Calculated properties

1. HfMoN2 (P-6m2): GGA-PBEsol DOS within ~0.2 eV of EF 0.444 states/eV per atom, average vF 4.815 10⁵ m/s
2. Ta3Ge2Si4 (C2): GGA-PBE DOS within ~0.2 eV of EF 0.380 states/eV per atom
3. hexagonal close-packed Al (10-10), slab thickness = 14.8 Å: PW91 (remark: doubtful) DOS within ~0.2 eV of EF 0.456 states/eV per atom
4. TiH2, (101)-cut slab, ~8 Å thick: r²SCAN DOS within ~0.2 eV of EF 0.487 states/eV per atom
5. Re2N (10-10) (P6_3/mmc), slab thickness = 9.9 Å: GGA-PBE DOS within ~0.2 eV of EF 0.548 states/eV per atom
6. awaruite (Ni3Fe), (111)-oriented surface, slab thickness = 4.0 Å: GGA-PBEsol (remark: doubtful) DOS within ~0.2 eV of EF 1.156 states/eV per atom, electron spin polarization in an energy window around EF -75.22 %
7. theta-CuGa2 (001), slab thickness = 17.3 Å: PW91 DOS within ~0.2 eV of EF 0.375 states/eV per atom
8. C54-TiSi2 (100), slab thickness = 7.2 Å: GGA-PBE DOS within ~0.2 eV of EF 0.644 states/eV per atom
9. Ti3CN2 (P-3m1): GGA-PBEsol DOS within ~0.2 eV of EF 0.369 states/eV per atom
10. hcp Ru (10-10), slab thickness = 7.1 Å: GGA-PBE DOS within ~0.2 eV of EF 1.462 states/eV per atom
11. NaIn (110) (Pm-3m), slab thickness = 8.0 Å: GGA-PBE DOS within ~0.2 eV of EF 0.679 states/eV per atom
12. NiCoO2 (11-20) (R-3m), slab thickness = 5.6 Å: r²SCAN DOS within ~0.2 eV of EF 0.609 states/eV per atom
13. SnSb (100) (I-4m2), slab thickness = 15.1 Å: GGA-PBE DOS within ~0.2 eV of EF 0.513 states/eV per atom
14. GaN, (001)-cut slab, ≈8 Å thick, Ga → Ti substitution at the outermost Ga sites: GGA-PBEsol DOS within ~0.2 eV of EF 0.406 states/eV per atom
15. Hf2TiC2O (I4/mmm): WC DOS within ~0.2 eV of EF 0.323 states/eV per atom
16. BiPd (P6_3/mmc): GGA-PBEsol DOS within ~0.2 eV of EF 0.478 states/eV per atom, average vF 8.554 10⁵ m/s
17. LaCuSbO (P4/nmm): revPBE DOS within ~0.2 eV of EF 0.383 states/eV per atom
18. TiTaSi2 (Immm): GGA-PBE DOS within ~0.2 eV of EF 0.477 states/eV per atom
19. ordered W0.6Mo0.4 (100) (C2/m), slab thickness = 6.5 Å: GGA-PBEsol DOS within ~0.2 eV of EF 1.026 states/eV per atom
20. PdNiGe2 (100) (Pmn2_1), slab thickness = 3.5 Å: GGA-PBEsol DOS within ~0.2 eV of EF 0.601 states/eV per atom
21. bcc Mo (110), slab thickness = 17.9 Å: revPBE DOS within ~0.2 eV of EF 0.779 states/eV per atom
22. Al2Cu, (100) film, about 13 Å thick: GGA-PBE (remark: doubtful) DOS within ~0.2 eV of EF 0.362 states/eV per atom
23. beta-MoTe2, 2D sheet, 1 monolayer: GGA-PBE DOS within ~0.2 eV of EF 0.255 states/eV per atom
24. ThCr2Si2-type ScCo2Si2: GGA-PBEsol DOS within ~0.2 eV of EF 0.505 states/eV per atom
25. MnFe2 (Fmmm), (001) surface, 18.1 Å film: GGA-PBE DOS within ~0.2 eV of EF 1.205 states/eV per atom, electron spin polarization in an energy window around EF 36.91 %, highest spin magnetic moment among all atomic sites 2.310 μB
26. MoAl12 (001) (Im-3), slab thickness = 11.3 Å: optB88-vdW (remark: doubtful: the k-mesh, or the interpolation on it, may be too coarse) DOS within ~0.2 eV of EF 0.438 states/eV per atom
27. MnCo2 (P-3m1): WC DOS within ~0.2 eV of EF 1.483 states/eV per atom, average vF 2.957 10⁵ m/s
28. HfTi2N3 (110) (I4/mmm), slab thickness = 6.5 Å: GGA-PBEsol DOS within ~0.2 eV of EF 0.355 states/eV per atom
29. FeB-type TiB (001), slab thickness = 9.0 Å: GGA-PBE DOS within ~0.2 eV of EF 0.710 states/eV per atom
30. Zr2PtNi (Amm2): GGA-PBEsol DOS within ~0.2 eV of EF 0.614 states/eV per atom, average vF 3.452 10⁵ m/s, modulus of rigidity (Hill average) 47.74 GPa, Young's modulus (Voigt–Reuss–Hill average) 130.8 GPa, Poisson's ratio (Voigt–Reuss–Hill average) 0.369, longitudinal acoustic velocity (polycrystalline average) 4.728 km/s
31. YNi2Si2 (100) (I4/mmm), slab thickness = 7.9 Å: GGA-PBE DOS within ~0.2 eV of EF 0.646 states/eV per atom
32. TiTaAl4 (010) (Amm2), slab thickness = 5.8 Å: r²SCAN DOS within ~0.2 eV of EF 0.536 states/eV per atom